First-principles data

Q: What does rev-vdW-DF2 give for the vanadium tin selenide V3SnSe8 [P-3m1, trigonal] (remark: doubtful: the cell and its end members may not have kept one structure)?
A: The energy relative to the composition-weighted average of SnSe2 and VSe2 in their P-3m1 forms is 93.57 meV per atom.